{"compound": "Bi3Te2S", "space_group": "P-3m1", "system": "Ni substituting for Bi (next to 3 S), 1 in 18", "method": "rVV10", "remark": "doubtful", "substitution energy [eV]": 1.67}
{"compound": "chalcopyrite-type CuPN2", "method": "PBEsol+U", "calculated widest gap near the Fermi level [eV]": 2.433, "calculated gap between filled and empty levels [eV]": 2.433}
{"compound": "Ba2SrAg", "space_group": "Pnma", "system": "(100) surface, 8.5 Å film", "method": "r2SCAN meta-GGA", "density of states within about 0.2 eV of the Fermi level [states/eV per atom]": 1.219}
{"compound": "Rb2NaMnF6", "system": "thin film exposing the (100) face, approximately 12 Å thick, with H on the outermost F sites", "method": "DFT (PBEsol)", "work function [eV]": 3.38}
{"compound": "CrGa2S4", "space_group": "P-3m1", "method": "sX-LDA", "magnetic moment [μB/atom]": 0.57}
{"compound": "Sc3RuCoAl4", "space_group": "P-6, No. 174", "method": "optPBE-vdW", "volume [Å³/atom]": 17.1}
{"compound": "ZrWMo2S8", "space_group": "P-6m2", "system": "Fe substituting for Mo, 1 in 6", "method": "rVV10", "substitution energy [eV]": 2.74}
{"compound": "HfZrTaTeSe5", "space_group": "Cm, No. 8", "method": "DFT-LDA", "remark": "doubtful: it includes the strain energy of another functional's geometry", "energy of mixing from HfZrTaTe6 and HfZrTaSe6 in the Cm structure [meV/atom]": 11.16}
{"compound": "ordered W0.4Mo0.6S1.8Se0.2", "space_group": "Cm, No. 8", "method": "DFT-LDA", "hole mass (harmonic mean over directions) [m_e]": 0.744}
{"compound": "Ag5Zn2Ga4", "space_group": "P-1, No. 2", "system": "V_Ag^{0} center (site 2 of 3), 33-atom supercell, referenced to the pure elements", "method": "DFT (PBEsol)", "formation energy [eV]": 0.61}
{"compound": "Hf6InN", "space_group": "R-3, No. 148", "method": "r2SCAN meta-GGA", "lattice constant a [Å]": 8.455, "lattice constant c [Å]": 7.604}
{"compound": "Na4In3RhSe8", "space_group": "R-3m, No. 166", "method": "DFT (PBEsol)", "remark": "doubtful", "hole mass (harmonic mean over directions) [m_e]": 0.907}
{"compound": "ordered HfTa1.5Nb1.5C4", "space_group": "C2/m, No. 12", "method": "r2SCAN meta-GGA", "formation energy [eV/atom]": -0.84}
{"compound": "ordered Mg0.75Zn0.25Cu2", "space_group": "Cm, No. 8", "method": "HSE06 hybrid DFT", "density of states within about 0.4 eV of the Fermi level [states/eV per atom]": 0.290}
{"compound": "Ca8Mg2Rh", "space_group": "C2/m", "system": "(001) surface, 13.4 Å film", "method": "r2SCAN meta-GGA", "surface energy [J/m2]": 0.53}
{"compound": "τ4-FeAl3Si2", "space_group": "Pbcn, No. 60", "system": "Co_Fe center, 1 of 4 replaced", "method": "r2SCAN meta-GGA", "density of states within about 0.4 eV of the Fermi level [states/eV per atom]": 0.228}
{"compound": "Al5GaP2As4", "space_group": "C2", "method": "HSE06 hybrid DFT", "calculated band gap [eV]": 0.00}
{"compound": "InPbClI2", "space_group": "Cmcm", "system": "sheet, 3 layers", "method": "SOGGA", "hole mass (harmonic mean over directions) [m_e]": 0.854}
{"compound": "NiCu", "space_group": "P6_3/mmc, No. 194", "method": "DFT (PBEsol)", "volume [Å³/atom]": 10.8}
{"compound": "Nb3WMo2", "system": "(010) film, about 8 Å thick ({100} on the underlying tetragonal axes)", "method": "SOGGA", "work function [eV]": 3.87}
{"compound": "Cs2VOF5(100) surface", "space_group": "I4mm, No. 107", "system": "film 9.3 angstroms in thickness", "method": "AM05", "ionization potential [eV]": 7.22}
{"compound": "Hf2TiInN", "space_group": "P4/mmm, No. 123", "system": "V_Ti^{0} center, 30-atom supercell, referenced to the pure elements", "method": "PET-MAD-S 1.6 (machine-learned potential)", "formation energy [eV]": 1.94}
{"compound": "Hg2As3Br", "space_group": "C2/c, No. 15", "system": "Zn_Hg center, 1 of 12 replaced", "method": "HSE06 hybrid DFT", "calculated widest gap near the Fermi level [eV]": 1.471, "calculated gap between filled and empty levels [eV]": 1.471}
{"compound": "Y2NbIr3", "space_group": "P6_3/mmc, No. 194", "method": "r2SCAN+SOC", "density of states within about 0.4 eV of the Fermi level [states/eV per atom]": 0.639}